Simulation summary

crystal; symmetry; system; method; remark; result
La2Au4AgGa3; C222, No. 21; -; vdW-DF2; -; DOS within ~0.4 eV of EF 0.608 states/eV per atom
TaW2CrN4; P1, No. 1; -; AM05; -; "DOS within ~0.4 eV of EF 0.416 states/eV per atom; maximum local spin moment 1.865 μB"
NbWS3Se; -; Bi substituting for Se in a sheet, 1 in 6; r2SCAN-L; -; DOS within ~0.4 eV of EF 0.431 states/eV per atom
SrRh2Ga2; Cmme, No. 67; Si on the Ga site (4-fold site), on 1 of 12 sublattice sites; LDA; -; DOS within ~0.4 eV of EF 0.421 states/eV per atom
Pd3In; Pm-3m; Re substituting for Pd, 1 in 24; r2SCAN; -; DOS within ~0.4 eV of EF 0.636 states/eV per atom
Sr2Au3Zn4Sn; P-4m2, No. 115; Ba on the Sr site, 25% Ba-doped; r2SCAN+D3(BJ)-ATM; -; DOS within ~0.4 eV of EF 0.438 states/eV per atom
Y2Sc4Sn3O2; I4/mmm, No. 139; Ge on the Sn site (8-fold site), on 1 of 9 sublattice sites; optPBE-vdW; -; DOS within ~0.4 eV of EF 0.530 states/eV per atom
MgZr2In; I4/mmm, No. 139; neutral N interstitial, supercell of 32 atoms; r2SCAN+SOC; -; DOS within ~0.4 eV of EF 0.758 states/eV per atom
Ca2Mg3Au2Ga; Cm; neutral Au vacancy (next to 3 Ca, 1 Ga and 5 Mg), 48-atom cell; TM; -; DOS within ~0.4 eV of EF 0.494 states/eV per atom
Pt2PdZn4; I4/mmm, No. 139; neutral vacant Pd site, supercell of 28 atoms; r2SCAN+SOC; -; DOS within ~0.4 eV of EF 0.254 states/eV per atom
TaPt2Pd; Pmmn, No. 59; -; r2SCAN; -; DOS within ~0.4 eV of EF 0.435 states/eV per atom
Mg4LaZn; Pmma, No. 51; neutral vacant Mg site (next to 2 La, 8 Mg and 2 Zn), supercell of 24 atoms; r2SCAN; -; DOS within ~0.4 eV of EF 0.585 states/eV per atom
L12 Fe3Pt; Pm-3m; Ir substituting for Pt, 1 in 8; HSE12s; -; "DOS within ~0.4 eV of EF 0.403 states/eV per atom; spin polarization near the Fermi level -49.78 %; net spin magnetisation per cell 79.61 μB; maximum local spin moment 3.421 μB"
MgZr6Sn; P-6m2, No. 187; -; WC; -; DOS within ~0.4 eV of EF 0.954 states/eV per atom
PbSiGe2; Amm2, No. 38; -; vdW-DF2; -; DOS within ~0.4 eV of EF 0.204 states/eV per atom
Pd5Ag2Bi; C2/m, No. 12; neutral vacant Ag site, supercell of 32 atoms; r2SCAN; -; DOS within ~0.4 eV of EF 0.386 states/eV per atom
Ti2Rh; I4/mmm, No. 139; Lu on the Ti site, on 1 of 18 sublattice sites; r2SCAN+SOC; -; DOS within ~0.4 eV of EF 0.652 states/eV per atom
MgY2S3; P-3m1, No. 164; neutral vacant S site (next to 3 Mg and 3 Y), supercell of 24 atoms; PBEsol; -; DOS within ~0.4 eV of EF 0.267 states/eV per atom
Y2ZrN3; I4/mmm, No. 139; La on the Y site, on 1 of 10 sublattice sites; BEEF-vdW; -; DOS within ~0.4 eV of EF 0.203 states/eV per atom
CaAu10Ag2; P-1, No. 2; Li on the Ag site, on 1 of 4 sublattice sites; r2SCAN; doubtful; DOS within ~0.4 eV of EF 0.244 states/eV per atom
HfNi6Sn; P4/mmm, No. 123; Cd on the Sn site, on 1 of 4 sublattice sites; HSE06; doubtful: the average over energy may be far from the value at the Fermi level itself, and can even change the other way; DOS within ~0.4 eV of EF 0.291 states/eV per atom
PdCoO2 delafossite; -; -; HSE06; -; DOS within ~0.4 eV of EF 0.079 states/eV per atom
CaMg5Ga2; Immm; Cd substituting for Ga, 1 in 6; LDA; -; DOS within ~0.4 eV of EF 0.345 states/eV per atom
SrCa2Zn9; C2/m, No. 12; Ta on the Ca site, on 1 of 6 sublattice sites; r2SCAN; -; DOS within ~0.4 eV of EF 0.438 states/eV per atom
Ti4W4Co4Ni3Pt; Immm; -; r2SCAN; -; "DOS within ~0.4 eV of EF 0.934 states/eV per atom; excess enthalpy over a mechanical mixture of Pmmm TiWCoPt and Pmmm TiWCoNi 5.182 meV per atom"
Sc5Sn2Sb; I4/mcm, No. 140; -; r2SCAN+SOC; -; DOS within ~0.4 eV of EF 1.061 states/eV per atom
V4Ni5; I4/mmm, No. 139; Cu on the Ni site (next to 8 Ni and 4 V), on 1 of 15 sublattice sites; PBEsol; -; DOS within ~0.4 eV of EF 1.147 states/eV per atom
YCu4; Fmmm; -; r2SCAN+SOC; -; DOS within ~0.4 eV of EF 0.435 states/eV per atom
Pd9AuIn2; P4/mmm, No. 123; neutral vacant Pd site (site 2 of 4), supercell of 24 atoms; r2SCAN; -; DOS within ~0.4 eV of EF 0.748 states/eV per atom
HfPtAl; P-62m, No. 189; Co on the Pt site (next to 3 Al and 6 Hf), on 1 of 9 sublattice sites; HSE06; -; DOS within ~0.4 eV of EF 0.210 states/eV per atom
VNiSi; P3m1, No. 156; -; r2SCAN+rVV10; -; "DOS within ~0.4 eV of EF 0.565 states/eV per atom; spin polarization near the Fermi level 3.83 %; maximum local spin moment 0.955 μB"
Nb3WMo4; P4/mmm; neutral Mo vacancy (14-fold site), 32-atom cell; r2SCAN+SOC; -; DOS within ~0.4 eV of EF 0.673 states/eV per atom